{"compound": "the aqueous oxidation of the Si-Ge bond of SiH2(OH)-GeH3 (a cluster model of SiGe) by peracetic acid", "system": "3 further explicit waters, etchant at 1 mol/L, multistep oxidation", "method": "ωB97M-V/C-PCM//B3LYP-D4", "remark": "this method missed its lab check; ωB97M-V's barriers for Ge and SiGe are far above those from measured etch rates", "Gibbs energy barrier at 25 °C (largest rise from the reactants or any minimum reached first) [kJ/mol]": 85.6, "log10 of the Eyring rate per bond in s⁻¹ (25 °C, 1 mol/L of etchant)": -2.2}
{"compound": "aqueous cleavage of the Si-O bond of Si(CH3)2(CH2OC(O)(C(CH3)(=CH2)))-OCH3 by OH⁻", "system": "3 additional explicit H₂O, etchant at 1 mol L⁻¹, associative reaction path", "method": "PBE0-D3(BJ)/SMD//B3LYP-D4", "remark": "this method missed its lab check", "Gibbs energy barrier at 25 °C (largest rise from the reactants or any minimum reached first) [kJ/mol]": 60.7, "log10 of the Eyring rate per bond in s⁻¹ (25 °C, 1 mol/L of etchant)": 2.2}
{"compound": "hydrolytic Si–N scission by liquid H2O in a Si(NHSiH3)2(OH)-NHSiH3 cluster representing silicon nitride", "system": "pure water, 3 explicit water molecules added, associative alternative to the lowest pathway identified", "method": "LC-ωPBE-D3(BJ)/SMD//B3LYP-D4", "remark": "this method missed its lab check; ωB97M-V's Si-N barriers are far below those from measured etch rates", "Gibbs energy barrier at 25 °C (largest rise from the reactants or any minimum reached first) [kJ/mol]": 105.4}
{"compound": "aqueous oxidation of the Si-Si bond of SiH3-SiH3 (a cluster model of silicon) by H2O2", "system": "3 additional explicit waters, etchant concentration 1 mol L⁻¹, via a stepwise oxidation mechanism, not the lowest route located", "method": "ωB97M-V/SMD//B3LYP-D4", "remark": "this method missed its lab check", "Gibbs energy barrier at 25 °C (largest rise from the reactants or any minimum reached first) [kJ/mol]": 139.5}
{"compound": "the aqueous cleavage of the Si-N bond of SiH(NH2)2-NHSiH3 (a cluster model of hydrogen-rich nitride or polysilazane) by acid hydrolysis with H3O⁺", "system": "3 further explicit waters, etchant at 1 mol/L, associative path", "method": "PBE0-D3(BJ)/SMD//B3LYP-D4", "remark": "this method missed its lab check; probably overstates the barrier, as another protonated group would leave first; another path, with a much lower barrier, may be taken instead; ωB97M-V's Si-N barriers are far below those from measured etch rates", "Gibbs energy barrier at 25 °C (largest rise from the reactants or any minimum reached first) [kJ/mol]": 53.4, "log10 of the Eyring rate per bond in s⁻¹ (25 °C, 1 mol/L of etchant)": 3.4}
{"compound": "the aqueous cleavage of the Si-N bond of Si(NH2)2-NH in the ring Si(NH2)2NH(SiH2NH) (a cluster model of silicon nitride) by H3PO4", "system": "3 further explicit waters, etchant at 1 mol/L, associative path", "method": "r²SCAN-D4/SMD//B3LYP-D4", "remark": "this method missed its lab check; ωB97M-V's Si-N barriers are far below those from measured etch rates", "Gibbs energy barrier at 25 °C (largest rise from the reactants or any minimum reached first) [kJ/mol]": 15.0, "log10 of the Eyring rate per bond in s⁻¹ (25 °C, 1 mol/L of etchant)": 10.2}
{"compound": "the aqueous cleavage of the Si-H bond of SiF3-H by OH⁻", "system": "3 further explicit waters, etchant at 1 mol/L, an alternative to the lowest path found, associative path", "method": "ωB97M-V/C-PCM//B3LYP-D4", "remark": "this method missed its lab check; rough, as a constrained structure stands in for a saddle", "Gibbs energy barrier at 25 °C (largest rise from the reactants or any minimum reached first) [kJ/mol]": 109.5}
{"compound": "aqueous cleavage of the Si-O bond of Si(CH2SiH3)(OH)2-OSiH3 (a cluster model of a low-k film or a silane's monolayer) by HF", "system": "microsolvated by 3 extra waters, 1 mol/L etchant, associative route, not the most favorable path found", "method": "PBE0-D3(BJ)/SMD//B3LYP-D4", "remark": "this method missed its lab check", "Gibbs energy barrier at 25 °C (largest rise from the reactants or any minimum reached first) [kJ/mol]": 69.2}
{"compound": "aqueous cleavage of the Si-Si bond of SiH2-SiH2 in the ring SiH2(SiH2)4 (a cluster model of amorphous silicon) by F⁻", "system": "microsolvated by 3 extra waters, 1 mol/L etchant, associative route, not the most favorable path found", "method": "PBE0-D3(BJ)/SMD//B3LYP-D4", "remark": "this method missed its lab check; rough, as a constrained structure stands in for a saddle", "Gibbs energy barrier at 25 °C (largest rise from the reactants or any minimum reached first) [kJ/mol]": 90.2}
{"compound": "cleavage of the Ge–H bond in the GeH2(SiH3)–H cluster model of SiGe by OH⁻ in aqueous solution", "system": "3 additional explicit water molecules, 1 M etchant, direct pathway without an adduct, not the lowest path found", "method": "ωB97M-V/SMD//B3LYP-D4", "remark": "this method missed its lab check; ωB97M-V's barriers for Ge and SiGe are far above those from measured etch rates", "Gibbs energy barrier at 25 °C (largest rise from the reactants or any minimum reached first) [kJ/mol]": 132.8}
{"compound": "Si–O bond-breaking reaction of the SiO2 model cluster SiF3-OSiH3 with HF and H3PO4 in water", "system": "associative reaction path, 1 M etchant as a preformed complex, 3 added explicit waters", "method": "ωB97M-V/SMD//B3LYP-D4", "remark": "this method missed its lab check", "Gibbs energy barrier at 25 °C (largest rise from the reactants or any minimum reached first) [kJ/mol]": 37.3, "log10 of the Eyring rate per bond in s⁻¹ (25 °C, 1 mol/L of preassociated etchant)": 6.3}
{"compound": "aqueous cleavage of the Sn-O bond of Sn(OH)3-OSn(OH)2CH3 (a cluster model of a tin-oxo resist) by HF2⁻", "system": "microsolvated by 3 additional H2O, etchant at 1 M, associative route (new group binds the metal first), not the lowest identified", "method": "PBE0-D3(BJ)/SMD//B3LYP-D4", "remark": "this method missed its lab check; the metal has fewer neighbors than in many solids, so may react far more easily than its film; the metal may hold too few waters; ωB97M-V's barriers on metals are below measured ones; forms with a further bridge, which can be much lower, were left out", "Gibbs energy barrier at 25 °C (largest rise from the reactants or any minimum reached first) [kJ/mol]": 52.8}
{"compound": "aqueous cleavage of the Si-N bond of Si(NH2)2F-NHSiH3 (a cluster model of silicon nitride) by H2O2 (keeping its O-O bond)", "system": "3 additional explicit H₂O, etchant at 1 mol L⁻¹, associative reaction path", "method": "r²SCAN-D4/SMD//B3LYP-D4", "remark": "this method missed its lab check; probably overstates the barrier, as another protonated group would leave first; ωB97M-V's Si-N barriers are far below those from measured etch rates", "Gibbs energy barrier at 25 °C (largest rise from the reactants or any minimum reached first) [kJ/mol]": 44.2, "log10 of the Eyring rate per bond in s⁻¹ (25 °C, 1 mol/L of etchant)": 5.1}
{"compound": "aqueous cleavage of the Si-O bond of Si(OSiH3)2F-OSiH3 (a cluster model of SiO2) by water (helped by NH4⁺)", "system": "3 additional explicit H₂O, etchant at 1 mol L⁻¹, associative reaction path", "method": "ωB97M-V/C-PCM//B3LYP-D4", "remark": "this method missed its lab check", "Gibbs energy barrier at 25 °C (largest rise from the reactants or any minimum reached first) [kJ/mol]": 81.7, "log10 of the Eyring rate per bond in s⁻¹ (25 °C, 1 mol/L of etchant)": -1.5}
{"compound": "the aqueous cleavage of the Si-N bond of Si(NHSiH3)2(OH)-NHSiH3 (a cluster model of silicon nitride) by OH⁻", "system": "3 further explicit waters, etchant at 1 mol/L, associative path", "method": "ωB97M-V/C-PCM//B3LYP-D4", "remark": "this method missed its lab check; ωB97M-V's Si-N barriers are far below those from measured etch rates", "Gibbs energy barrier at 25 °C (largest rise from the reactants or any minimum reached first) [kJ/mol]": 59.5, "log10 of the Eyring rate per bond in s⁻¹ (25 °C, 1 mol/L of etchant)": 2.4}
{"compound": "the aqueous cleavage of the Si-O bond of SiH2(OSiH3)-OSiH3 (a cluster model of hydrogen silsesquioxane) by HF2⁻", "system": "3 further explicit waters, etchant at 1 mol/L, associative path", "method": "PBE0-D3(BJ)/SMD//B3LYP-D4", "remark": "this method missed its lab check", "Gibbs energy barrier at 25 °C (largest rise from the reactants or any minimum reached first) [kJ/mol]": 51.3, "log10 of the Eyring rate per bond in s⁻¹ (25 °C, 1 mol/L of etchant)": 3.8}
{"compound": "aqueous-phase water attack that breaks the Si-N bond of the Si oxynitride model cluster Si(NHSiH3)(OSiH3)(OH)-NHSiH3", "system": "+3 explicit H2O, pure H2O, associative", "method": "ωB97M-V/SMD//B3LYP-D4", "remark": "this method missed its lab check; ωB97M-V's Si-N barriers are far below those from measured etch rates", "Gibbs energy barrier at 25 °C (largest rise from the reactants or any minimum reached first) [kJ/mol]": 86.7, "log10 of the Eyring rate per bond in s⁻¹ (25 °C, in pure water)": -2.4}
{"compound": "breaking of the Si-O bond of Si(OH)3-OH with HF as the aqueous etchant", "system": "2 additional explicit H₂O, etchant at 1 mol L⁻¹, associative reaction path", "method": "PBE0-D3(BJ)/SMD//B3LYP-D4", "remark": "this method missed its lab check", "Gibbs energy barrier at 25 °C (largest rise from the reactants or any minimum reached first) [kJ/mol]": 66.6, "log10 of the Eyring rate per bond in s⁻¹ (25 °C, 1 mol/L of etchant)": 1.1}
{"compound": "aqueous oxidation of the Si-C bond of Si(OH)3-CH2SiH3 (a cluster model of SiC or SiCO) by peracetic acid", "system": "reactants plus 3 explicit H2O, etchant conc. 1 M, multistep oxidative route", "method": "PBE0-D3(BJ)/SMD//B3LYP-D4", "remark": "this method missed its lab check", "Gibbs energy barrier at 25 °C (largest rise from the reactants or any minimum reached first) [kJ/mol]": 134.0, "log10 of the Eyring rate per bond in s⁻¹ (25 °C, 1 mol/L of etchant)": -10.7}
{"compound": "aqueous oxidation of the Si-H bond of Si(SiH3)(NH2)(OH)-H (a cluster model of silicon with nitrogen) by HO2⁻", "system": "reactants plus 3 explicit H2O, etchant conc. 1 M, multistep oxidative route", "method": "DLPNO-CCSD(T)/CBS//B3LYP-D4 plus ωB97M-V/SMD solvation", "remark": "this method missed its lab check; probably overstates the barrier, as another protonated group would leave first", "Gibbs energy barrier at 25 °C (largest rise from the reactants or any minimum reached first, even off the path) [kJ/mol]": 41.7, "log10 of the Eyring rate per bond in s⁻¹ (25 °C, 1 mol/L of etchant)": 5.5}
{"compound": "Si–F bond cleavage in Si(OH)3-F by H2O in aqueous solution", "system": "pure water, 3 explicit water molecules added, associative alternative to the lowest pathway identified", "method": "ωB97M-V/C-PCM//B3LYP-D4", "remark": "this method missed its lab check", "Gibbs energy barrier at 25 °C (largest rise from the reactants or any minimum reached first) [kJ/mol]": 87.0}
{"compound": "aqueous SiH2(SiH3)-SiH3 + H2O reaction assisted by NH3 (Si–Si cleavage in a cluster model of silicon)", "system": "3 additional explicit H₂O, etchant at 1 mol L⁻¹, associative reaction path", "method": "DLPNO-CCSD(T)/CBS//B3LYP-D4 plus ωB97M-V/SMD solvation", "remark": "this method missed its lab check", "Gibbs energy barrier at 25 °C (largest rise from the reactants or any minimum reached first) [kJ/mol]": 100.4, "log10 of the Eyring rate per bond in s⁻¹ (25 °C, 1 mol/L of etchant)": -4.8}
{"compound": "H3PO4 attack on a Si(OH)3-NHBH2 cluster representing SiBN with Si–N bond rupture in aqueous medium", "system": "microsolvated by 3 extra waters, 1 mol/L etchant, associative route, not the most favorable path found", "method": "ωB97M-V/SMD//B3LYP-D4", "remark": "this method missed its lab check; ωB97M-V's Si-N barriers are far below those from measured etch rates", "Gibbs energy barrier at 25 °C (largest rise from the reactants or any minimum reached first) [kJ/mol]": 103.1}
{"compound": "HF attack on a Si(SiH3)2(OH)-GeH3 cluster representing SiGe with Si–Ge bond rupture in aqueous medium", "system": "3 additional explicit H₂O, etchant at 1 mol L⁻¹, associative reaction path", "method": "PBE0-D3(BJ)/SMD//B3LYP-D4", "remark": "this method missed its lab check; ωB97M-V's barriers for Ge and SiGe are far above those from measured etch rates", "Gibbs energy barrier at 25 °C (largest rise from the reactants or any minimum reached first) [kJ/mol]": 78.4, "log10 of the Eyring rate per bond in s⁻¹ (25 °C, 1 mol/L of etchant)": -0.9}